{"formula": "hexagonal lanthanum(III) hydroxide(10-10) surface", "case": "terminated by O over 2 H", "xc": "r2SCAN", "tensile surface stress averaged over directions [N/m]": 0.3}
{"formula": "TiGe2", "sg": "Cmcm", "case": "(010) surface, ending in Ge over Ti", "xc": "r2SCAN", "tensile surface stress averaged over directions [N/m]": 1.9}
{"formula": "ScZr2N3(10-11) surface", "sg": "P-3m1", "case": "terminated by a half layer of N over Zr, N and Sc", "xc": "r2SCAN", "tensile surface stress averaged over directions [N/m]": 1.7}
{"formula": "Fe3AlC", "sg": "R-3m", "case": "(11-20) surface, ending in half a plane of Fe over FeAlC", "xc": "r2SCAN", "tensile surface stress averaged over directions [N/m]": 1.4}
{"formula": "RuSn2(1 1 0) surface", "sg": "I4/mcm", "case": "terminated by a half layer of Sn over Sn", "xc": "r2SCAN", "tensile surface stress averaged over directions [N/m]": 1.3}
{"formula": "RbY3F10(1 1 1) surface", "sg": "Fm-3m", "case": "terminated by 3 F over 3 F and RbY3", "xc": "r2SCAN", "tensile surface stress averaged over directions [N/m]": 1.9}
{"formula": "hexagonal yttrium oxysulphide(0001) surface", "case": "terminated by O over Y", "xc": "r2SCAN", "tensile surface stress averaged over directions [N/m]": 4.3}
{"formula": "Sr8Fe3N8", "sg": "C2/m", "case": "(010) surface, ending in Sr8Fe3N8 over Sr8Fe3N8", "xc": "r2SCAN", "tensile surface stress averaged over directions [N/m]": 1.1}
{"formula": "Hf3Si(1 1 0) surface", "sg": "Pm-3m", "case": "terminated by a half layer of HfSi over 2 Hf", "xc": "r2SCAN", "tensile surface stress averaged over directions [N/m]": 2.6}
{"formula": "ullmannite (nickel antimony sulfide)", "case": "(1 0 0) surface plane, terminated by SbS over Ni", "xc": "r2SCAN", "tensile surface stress averaged over directions [N/m]": 2.2}
{"formula": "WC-type zirconium monotelluride(11-20) surface", "case": "terminated by ZrTe over ZrTe", "xc": "r2SCAN", "tensile surface stress averaged over directions [N/m]": -0.9}
{"formula": "La5P4Se(0 1 1) surface", "sg": "Immm", "case": "terminated by a half layer of Se over La", "xc": "r²SCAN+rVV10", "tensile surface stress averaged over directions [N/m]": 0.5}
{"formula": "LaPtGa2Al4", "sg": "P4/mmm", "case": "(102) surface, ending in Al over Ga", "xc": "r2SCAN", "tensile surface stress averaged over directions [N/m]": 0.9}
{"formula": "Ta2MoO6(3 1 0) surface", "sg": "C2/m", "case": "terminated by O over O, TaO and Mo", "xc": "r2SCAN", "tensile surface stress averaged over directions [N/m]": -1.6}
{"formula": "Cr2Al(1 0 1) surface", "sg": "I4/mmm", "case": "terminated by Cr over Al", "xc": "r2SCAN", "tensile surface stress averaged over directions [N/m]": 1.2}
{"formula": "Rb3Cu2Cl7", "sg": "Ccce", "case": "(110) surface, ending in Cl (out of RbCl2) over RbCl (out of RbCl2) and Cl", "xc": "r²SCAN+rVV10", "tensile surface stress averaged over directions [N/m]": 0.2}
{"formula": "K3AsS4", "sg": "Pnma", "case": "(001) surface, ending in half a plane of S over 2 K, KS, 2 S, As, As, 2 S, KS, 2 K and 2 S", "xc": "r²SCAN+rVV10", "tensile surface stress averaged over directions [N/m]": 0.3}
{"formula": "nickel monophosphide(1 0 0) surface", "sg": "Cmc2_1", "case": "terminated by P over Ni", "xc": "r2SCAN", "tensile surface stress averaged over directions [N/m]": 1.3}
{"formula": "DyPtSb(1 0 0) surface", "sg": "F-43m", "case": "terminated by a half layer of Pt over DySb", "xc": "r2SCAN", "remark": "4f levels left out", "tensile surface stress averaged over directions [N/m]": 0.2}
{"formula": "rubidium hexaiodopalladate(1 1 0) surface", "sg": "Fm-3m", "case": "terminated by 2 I over Rb2PdI2", "xc": "r²SCAN+rVV10", "tensile surface stress averaged over directions [N/m]": 0.1}
{"formula": "BaAg2SiS4(0 0 1) surface", "sg": "I222", "case": "terminated by Ag over 2 S", "xc": "r2SCAN", "tensile surface stress averaged over directions [N/m]": 0.9}
{"formula": "MoPt2-type WPt2(1 1 0) surface", "case": "terminated by WPt2 over WPt2", "xc": "r2SCAN", "tensile surface stress averaged over directions [N/m]": 4.2}
{"formula": "ErNiGa(1 0 1) surface", "sg": "Pnma", "case": "terminated by Er over ErNi", "xc": "r2SCAN", "tensile surface stress averaged over directions [N/m]": 0.6}
{"formula": "Mg3RhPd2", "sg": "P4/mmm", "case": "(110) surface, ending in Mg3RhPd2 over Mg3RhPd2", "xc": "r2SCAN", "tensile surface stress averaged over directions [N/m]": 1.2}